Simulation summary

According to DFT-PBEsol, Al₆AsSb₅ [Cm] has a hole mass (harmonic mean over directions) of 0.185 m_e.
According to DFT-r2SCAN, tetragonal perovskite SrTaNO₂ (+1.5% biaxial strain in the (100) plane) has a hole mass (harmonic mean over directions) of 0.374 m_e, an energy relative to the unstrained cell of 7.811 meV/atom and a mean in-plane stress, positive in tension of 6.280 GPa.
According to DFT-PBEsol, Sr₃HfTi₂O₉ [P4/mmm] has a hole mass (harmonic mean over directions) of 1.401 m_e.
According to WC, NaSc₂AgO₄ [C2/m] has a hole mass (harmonic mean over directions) of 1.854 m_e.
According to DFT (LDA), PdBr₂ [C2/c] (+1.2% shear strain between [001] and [010]) (remark: doubtful: the gap is so narrow that the bands may be inverted) has a hole mass (harmonic mean over directions) of 1.115 m_e.
According to DFT-PBEsol, Zn2SnSiO6 [R3] has a hole mass (harmonic mean over directions) of 2.209 m_e.
According to DFT-PBE, a two-dimensional crystal of AuCl (+1% biaxial strain in its plane) has a hole mass (harmonic mean over directions) of 0.557 m_e.
According to LAK, Ca₂BiTaO₆ [Pmm2] (remark: doubtful) has a hole mass (harmonic mean over directions) of 1.231 m_e.